crystal, symmetry, case, functional, remark, "classical electron trapping barrier from configuration-coordinate potential energy curves, defect charge 0 before capture [eV]"
monoclinic HfO2, P21/c, "Sr on Hf's site next to interstitial Li, net spin 1 μB at charge 0 and 0 μB at charge -1, in a metastable form at charge -1", DD-r2SCAN, "one charge is never the lowest (negative U); such barriers missed their lab check, and real ones can be far lower", 1.69